Computed values

* orthorhombic BaBi₃Pt (space group Pmn2₁): r²SCAN+rVV10 Vzz(Ba) 5.87 ×10²¹ V/m², EFG asymmetry parameter η at the Ba site 0.72, Ba quadrupolar coupling magnitude 33.5 MHz, max. NQR freq. (Ba) 18.1 MHz
* orthorhombic B₂CeIr₂ (space group Fddd): r2SCAN meta-GGA magnetic moment on the cerium atom 0.96 μ_B
* monoclinic Ag₂Br₆CsLa (space group C2/m): r²SCAN+rVV10 Vzz(Cs) -4.87 ×10²¹ V/m², EFG asymmetry parameter η at the Cs site 0.70, Cs quadrupolar coupling magnitude 0.404 MHz, max. NQR freq. (Cs) 0.082 MHz, Vzz(Ag) -10.4 ×10²¹ V/m², EFG asymmetry parameter η at the Ag site 0.68
* tetragonal Ba₃Cl₈Pb (space group I4/mmm): r²SCAN+rVV10 average volume of barium atoms by Bader partitioning 26.3 Å3, average volume of lead atoms by Bader partitioning 24.1 Å3, average volume of chlorine atoms by Bader partitioning 32.1 Å3
* YNi2Ge3 (space group I4/mmm): r2SCAN meta-GGA interband imaginary permittivity ε″ at 3 eV 12, interband imaginary permittivity ε″ at 5 eV 9.9
* tetragonal Ga₂InIr₂ (space group P4/mbm): r2SCAN meta-GGA L* 79, CIELAB a* -2, b* value -1, chroma (C*ab) 2
* UCrC2 (space group Pnma): r2SCAN meta-GGA (remark: With all its spins parallel, the crystal lies 56 meV per spin above this order in r2SCAN, which is far less than in the model. So its spins don't follow the model, and none of these values can be relied on) mean Cr spin magnetic moment including the spin polarization it induces 1.14 μ_B
* tetragonal Ac₂AlCuO₆ (space group P4/mmm): r2SCAN meta-GGA conduction-band effective mass 1.80 m_0
* triclinic Cl₆LiNa₂Ni (space group P1): r²SCAN+U dNN(Ni–Cl) 2.25 angstrom, dNN(Li–Cl) 2.38 angstrom, dNN(Na–Cl) 2.71 angstrom
* Cs4Ag3NpBr12 (space group Im-3m): r²SCAN+U dNN(Np–Br) 2.74 angstrom, dNN(Ag–Br) 2.79 angstrom, dNN(Cs–Br) 3.95 angstrom
* monoclinic CsPaPdSe₃ (space group P2₁/m): r²SCAN+rVV10 number of 5p electrons per cesium atom in filled states 6.0, occupied Cs 5p band centre relative to EF -9.44 eV, number of 4d electrons per palladium atom in filled states 9.2, occupied Pd 4d band centre relative to EF -2.81 eV, number of 6d electrons per protactinium atom in filled states 2.8, number of 5f electrons per protactinium atom in filled states 1.6
* TaCoGe (space group F-43m): r2SCAN meta-GGA conduction-band effective mass 1.40 m_0
* orthorhombic AlGaTi (space group Cmcm): r2SCAN meta-GGA plasma frequency ωp 3.82 eV, root-mean-square Fermi velocity 4.02 ×10⁵ m/s, resistivity–mean free path product (ρλ) 14.6 ×10⁻¹⁶ Ω m², smallest principal plasma frequency 3.05 eV, Drude plasma energy (maximum over directions) 4.79 eV, ρλ product along the best axis 8.68 ×10⁻¹⁶ Ω m²
* monoclinic C₁₀H₈I₂N₂Pd (space group C2/c): r²SCAN+rVV10 shifted to the HSE06 gap computed absorption edge offset above Eg 0.19 eV, direct optical absorption onset E_onset at 10 μm⁻¹ 2.87 eV, optical absorption coefficient for vertical transitions at a wavelength of 589 nm 0.00 per μm, ideal solar cell efficiency for a 0.5 μm thick absorber with direct absorption only 8.3 %
* monoclinic Ag₄Ga₄Mg (space group C2/m): r2SCAN meta-GGA Bader partial charge averaged over Mg sites 1.58 e, Bader partial charge averaged over Ag sites -0.39 e, Bader partial charge averaged over Ga sites 0.00 e
* rhombohedral Mg₄Pd₅Sn₄ (space group R3m): r2SCAN meta-GGA L* 87, CIELAB a* -6, b* value 55, chroma (C*ab) 56
* BiO(NO3) (space group Pcca): r²SCAN+rVV10 average volume of bismuth atoms by Bader partitioning 17.0 Å3, average volume of nitrogen atoms by Bader partitioning 5.3 Å3, average volume of oxygen atoms by Bader partitioning 12.7 Å3
* cubic CoCuScZr (space group F-43m): r2SCAN meta-GGA interband imaginary permittivity ε″ at 0.5 eV 65, interband imaginary permittivity ε″ at 0.75 eV 35, interband imaginary permittivity ε″ at 1 eV 22, interband imaginary permittivity ε″ at 1.25 eV 15, interband imaginary permittivity ε″ at 1.5 eV 15, interband imaginary permittivity ε″ at 2 eV 16
* monoclinic FOP (space group P2₁): r²SCAN+SOC spin splitting ΔEVB 0.00 meV, spin-splitting energy ΔE (CB) 10 meV, coefficient α of the linear-in-k spin splitting in the conduction band 0.05 eV Å
* hexagonal CInY₂ (space group P6₃/mmc): r2SCAN meta-GGA mean interband ε″ (800–2500 nm) 19
* tetragonal BaRu₄Sn₆ (space group I-42m): r2SCAN meta-GGA mean interband ε″ (800–2500 nm) 17
* EuHfF7 (space group P21): r²SCAN shifted to the HSE06 gap direct optical absorption onset E_onset at 1 μm⁻¹ 5.12 eV, computed absorption edge offset above Eg 0.01 eV, direct optical absorption onset E_onset at 10 μm⁻¹ 11.17 eV, optical absorption coefficient for vertical transitions at a wavelength of 589 nm 0.00 per μm, ideal solar cell efficiency for a 0.5 μm thick absorber with direct absorption only 0.0 %
* monoclinic Ca₇CuO₁₂Pt₂ (space group C2): HSE06 hybrid DFT highest Cu on-site moment magnitude within atom-centered spheres 0.71 μ_B
* hexagonal NSn₃Ti₅ (space group P6₃/mcm): r2SCAN meta-GGA mean atomic volume 16.7 Å³ per atom